Calculated properties

- monoclinic InGaZnO4 in No. 10, hydrogen–tin defect pair (H_i–Sn_Ga), cation-ordered structure, total magnetic moment 1 μB for q = +1 and 0 μB for q = 0, metastable configuration at q = +1: DFT-r2SCAN (remark: one charge is never the lowest (negative U); the pair isn't bound at some charges; this method missed its lab check) (+1/0) charge transition level above the VBM 0.43 eV, donor ionization energy (+1/0) 1.36 eV
- initially clean m-ZrO2(-111) after O → 2 Br exchange at 1.5 O sites per nm², removal of one surface atom as ZrBr4(g), surface area of 1.33 nm² per cell: RPBE//r2SCAN+rVV10 (remark: not checked against measurements; an upper bound) E_rem, lowest value among the sites found, any ligands sourced from the surface 4.29 eV
- wurtzite InN in No. 186, substitutional oxygen on the nitrogen site (O_N), direction-averaged, defect charge +1, carrier-phonon scattering not included: HSE06 (partly with r2SCAN force constants) + T-matrix and Boltzmann transport (remark: the same calculation in r2SCAN missed its lab check on dopants that give free carriers; the defect's scattering is probably a little low) critical defect density n_c for a 10% loss of lattice thermal conductivity (LTC) at 300 K 4.1e+19 cm^-3, critical defect density n_c for a 50% loss of lattice thermal conductivity (LTC) at 300 K 6.7e+20 cm^-3
- Co in Fm-3m, free-standing 0.46 nm diameter [110] nanowire, 4 atoms per repeat: RPBE on rescaled PBEsol geometries maximum atomic magnetic moment 1.87 μB, minimum local magnetic moment (negative if antiparallel to the largest) 1.85 μB, sum of local magnetic moments per 4-atom cell 7.44 μB
- near-interfacial oxygen vacancy in the GeO2/Ge(001) system, at a depth of 0.1 Å in amorphous GeO2 from interface 2, 2-fold coordinated by Ge: TASK (remark: one site in one model; the same calculation in HSE06 missed its lab check) defect effective U parameter centered on charge state -1 -1.19 eV
- perovskite CaTiO3, (001) film clamped to the lattice of SrMoO3, space group Pmn21: r2SCAN+rVV10 (remark: not checked against measurements) O contribution to the valence band maximum 0.96, Ti-projected weight of the conduction band edge 0.89, O-projected weight of the conduction band edge 0.10
- Si nitride Si-N scission by H3PO4 (Si(NHSiH3)F2-NHSiH3 cluster, aqueous phase), associative pathway, 3 additional explicit waters, etchant concentration 1 mol/L: LC-ωPBE-D3(BJ)/SMD//B3LYP-D4 (remark: this method missed its lab check) free energy of the pre-reaction complex with respect to the isolated reactants at 25 °C 30.7 kJ/mol, Gibbs energy of activation Δ‡G for TS1 measured from the isolated reactants (formation of the Si-O bond, 25 °C) 35.5 kJ/mol, ΔG of the first intermediate (adduct) vs. separated reactants at 25 °C 29.4 kJ/mol, free energy of the second transition state (2 hydrogen transfers) with respect to the isolated reactants at 25 °C 27.3 kJ/mol, G_rel of intermediate 2 (adduct, 25 °C, reference: reactants at infinite separation) -4.3 kJ/mol, ΔG(TS3, Si–N cleavage) vs. separated reactants at 25 °C 15.2 kJ/mol
- model 3 of the SiO2/Si(001) interface, Si atom (bonded to 4 Si at 2.34 to 2.37 Å; 3.9 Å from the defect's centre; 8.8 Å into the Si from the interface) at a Si vacancy (charge 0; 8.8 Å into the Si from the interface) in a stack: PBEsol ΔSCF on HSE06 geometries (remark: atoms' shifts narrowly missed their lab check; one small model of the interface; the frozen core made Si's shifts 12% too large in test molecules) Si 2p BE shift vs. the same atom without the defect -0.11 eV, Si 2p binding-energy shift excluding final-state screening, vs. the same atom with no defect -0.05 eV, final-state contribution to the Si 2p core-level shift relative to the same atom without the defect -0.06 eV